potassium metathioborate in R-3c, (10-11)-oriented surface, 10.7 Å slab by LDA (remark: doubtful: it includes the strain energy of another functional's geometry) → surface energy 0.21 J/m^2
RbK2OsO4 in I-4m2, (1 0 0)-oriented surface, 9.5 Å slab by HSE06 (remark: doubtful: it includes the strain energy of another functional's geometry) → surface energy 0.35 J/m^2
CoNiCu2 in P3m1, (11-20)-oriented surface, 7.4 Å slab by r2SCAN → surface energy 2.16 J/m^2
MgLaPdAg in R3m, (11-20) surface, 9.3 Å film by PET-OMAD-S (machine-learned potential) → surface energy 0.87 J/m^2
Ca3Mg2In3 in Immm, (1 0 0)-oriented surface, 11.7 Å slab by PET-OMAD-S (machine-learned potential) → surface energy 0.85 J/m^2
Ag9Cu in P4/m, (101) surface, 13.5 Å film by HSE12 (remark: doubtful: it includes the strain energy of another functional's geometry) → surface energy 0.97 J/m^2
BaPt2Sb2 in C2/m, (1 1 0)-oriented surface, 19.1 Å slab by MACE-MPA-0 (machine-learned potential) → surface energy 0.54 J/m^2
Al5PAsSb3 in Imm2, (0 1 0)-oriented surface, 8.4 Å slab by r²SCAN+D3(BJ)+SOC (remark: doubtful: it includes the strain energy of another functional's geometry) → surface energy 0.83 J/m^2
Ca2Zr3O8 in C2/m, (1 0 0)-oriented surface, 10.5 Å slab by r2SCAN → surface energy 0.81 J/m^2
Zr4PtCu in P4/mmm, (110) surface, 7.0 Å film by PBEsol → surface energy 1.90 J/m^2
RhNi3 in I4/mmm, (100) surface, 3.5 Å film by HSE06 (remark: doubtful: it includes the strain energy of another functional's geometry) → surface energy 1.76 J/m^2
RuIr3 in Pm-3m, (111) surface, 11.0 Å film by LDA (remark: doubtful: it includes the strain energy of another functional's geometry) → surface energy 3.00 J/m^2
SrMgIn3 in I-4m2, (1 0 0)-oriented surface, 7.0 Å slab by HISS (remark: doubtful: it includes the strain energy of another functional's geometry) → surface energy 0.79 J/m^2
Sc2NiGa in P4/mmm, (1 1 0)-oriented surface, 9.1 Å slab by LDA (remark: doubtful: it includes the strain energy of another functional's geometry) → surface energy 1.53 J/m^2
Pb6Se5 in C2/m, (0 1 0)-oriented surface, 6.3 Å slab by MACE-MPA-0 (machine-learned potential) → surface energy 0.38 J/m^2
LaYRuPd in F-43m, (110) surface, 7.4 Å film by r²SCAN+SOC → surface energy 1.13 J/m^2
elpasolite K2NaCrF6, (1 1 0)-oriented surface, 8.8 Å slab by LDA (remark: doubtful: it includes the strain energy of another functional's geometry) → surface energy 0.60 J/m^2
ZrTiB4 in P6/mmm, (11-20) surface, 6.2 Å film by r2SCAN → surface energy 3.74 J/m^2
VRuNiGa in I-4m2, (1 0 0)-oriented surface, 5.7 Å slab by MACE-MPA-0 (machine-learned potential) → surface energy 2.00 J/m^2
NbPt2 in Immm, (1 1 0)-oriented surface, 4.6 Å slab by r²SCAN+SOC (remark: doubtful: it includes the strain energy of another functional's geometry) → surface energy 1.86 J/m^2
ScSeS in C2/m, (0 0 1)-oriented surface, 20.2 Å slab by PBEsol → surface energy 0.39 J/m^2
Ag3PSe4 in Pmn2_1, (1 0 0)-oriented surface, 3.9 Å slab by rVV10 (remark: doubtful: it includes the strain energy of another functional's geometry) → surface energy 0.53 J/m^2
Cr4Ru in I4/m, (1 0 0)-oriented surface, 6.4 Å slab by MACE-MPA-0 (machine-learned potential) → surface energy 2.87 J/m^2
La5Ag4Cu in P4/mmm, (1 1 0)-oriented surface, 7.8 Å slab by PET-MAD-S 1.6 (machine-learned potential) → surface energy 0.82 J/m^2